low-density a-InGaZnO4 model with ρ = 5.24 g·cm⁻³, O atom (bonded to 1 Ga and 2 Zn; 3.06 Å from the defect) at interstitial H (charge -1; as H on metal; nearest metals Ga at 1.6 Å, Zn at 3.1 Å, Zn at 3.2 Å, Ga at 3.2 Å and Zn at 3.3 Å) / r2SCAN meta-GGA (remark: such values missed their lab check; a learned potential made the glass; usually not the lowest form at this charge) / C_Q (e²qQ/h) of ¹⁷O 5.73 MHz / quadrupole asymmetry parameter η 0.53